Simulation summary

With r2SCAN+rVV10, we obtain for URbI4 [C2/m, #12] an electron effective mass m_e* along the b direction of 0.56 m_0, an effective mass m_n* for electrons 4° away from the a axis of 3.2 m_0 and an electron effective mass m_e* at 4° from the (001) normal of 44 m_0.
With r2SCAN, we obtain for ZnRu5Y2B2 [P4/mbm, #127] a per-atom electron population of the occupied Y(4d) states of 2.1, an E_F-referenced center of mass of the occupied Y 4d partial DOS of -2.54 eV, a per-atom electron population of the occupied Ru(4d) states of 7.4, an E_F-referenced center of mass of the occupied Ru 4d partial DOS of -2.12 eV, a per-atom electron population of the occupied Zn(3d) states of 9.9 and an E_F-referenced center of mass of the occupied Zn 3d partial DOS of -6.79 eV.